Task: estimate the B1WC result for cubic TiRuAl₂ in F4̄3m (pressure: 4 GPa).
Answer: lowest ω_opt(Γ) (< 0 if imaginary) 210.2 1/cm

Task: estimate the SevenNet-l3i5 (machine-learned potential) result for trigonal ZnLaPt₂Al₂ in P3̄m1.
Answer: lowest ω_opt(Γ) (< 0 if imaginary) 61.80 1/cm

Q: What does r²SCAN give for tetragonal RuPt in P4/mmm?
A: The lowest ω_opt(Γ) (< 0 if imaginary) is 158.3 1/cm.

Q: What does LDA give for tetragonal ordered Si₀.₁₂₅Ge₀.₈₇₅ in P4̄m2 (pressure: 2 GPa)?
A: The lowest ω_opt(Γ) (< 0 if imaginary) is 66.16 1/cm.

Q: What does MACE-MPA-0 (machine-learned potential) give for TaSi2C3 in P3m1 (+1% uniaxial strain along [0001])?
A: The lowest ω_opt(Γ) (< 0 if imaginary) is 112.3 1/cm.

Task: estimate the PBEsol result for orthorhombic Rb₂PdS₂ in Immm.
Answer: lowest ω_opt(Γ) (< 0 if imaginary) 58.21 1/cm, average high-frequency dielectric constant 5.723 and orientationally averaged refractive index in the long-wavelength limit 2.392

Task: estimate the SevenNet-0+D3(BJ) (machine-learned potential) result for monoclinic ordered Sr₀.₅Ca₀.₅I₂ in P2/m ((100) in-plane biaxial strain of +2%, no out-of-plane cell relaxation).
Answer: lowest ω_opt(Γ) (< 0 if imaginary) 27.17 1/cm

Task: estimate the PBEsol result for tetragonal BaAuPb₃ in I4mm (cell parameters taken from BaAuIn₃).
Answer: lowest ω_opt(Γ) (< 0 if imaginary) 29.13 1/cm

Task: estimate the r²SCAN result for CsNa2SbSeS3 in Cm.
Answer: lowest ω_opt(Γ) (< 0 if imaginary) 45.75 1/cm, average high-frequency dielectric constant 3.714 and orientationally averaged refractive index in the long-wavelength limit 1.927

Task: estimate the r²SCAN result for monoclinic CaCdH₂O₂F₂ in Pm.
Answer: lowest ω_opt(Γ) (< 0 if imaginary) 81.70 1/cm, average high-frequency dielectric constant 2.574 and orientationally averaged refractive index in the long-wavelength limit 1.604

Q: What does r²SCAN give for hexagonal CsAcSe₂ in P6₃/mmc (cell parameters taken from CsAcS₂)?
A: The lowest ω_opt(Γ) (< 0 if imaginary) is 33.13 1/cm, the average high-frequency dielectric constant is 4.734, the orientationally averaged refractive index in the long-wavelength limit is 2.176 and the Δn (ne − no) is -0.130.

Q: What does HSE06 give for trigonal Ni₂In₂Sb in P3̄m1 (cell parameters taken from Au₂In₂Sb)?
A: The lowest ω_opt(Γ) (< 0 if imaginary) is 15.83 1/cm.

Task: estimate the PBEsol result for monoclinic ordered Cs₀.₅Rb₀.₅AlS₂ in C2 (-3% uniaxial deformation along [010]).
Answer: lowest ω_opt(Γ) (< 0 if imaginary) 30.88 1/cm, average high-frequency dielectric constant 3.628 and orientationally averaged refractive index in the long-wavelength limit 1.905

Task: estimate the PET-MAD-S 1.6 (machine-learned potential) result for ZrV4Mo in F-43m.
Answer: lowest ω_opt(Γ) (< 0 if imaginary) 180.8 1/cm

Q: What does r2SCAN+rVV10 give for monoclinic TlPbFCl₂ in P2₁/m?
A: The lowest ω_opt(Γ) (< 0 if imaginary) is 23.04 1/cm.

Task: estimate the HISS result for SrTiPt2Ga in I-4m2 (-1.5% biaxial strain in the (001) plane).
Answer: lowest ω_opt(Γ) (< 0 if imaginary) 94.40 1/cm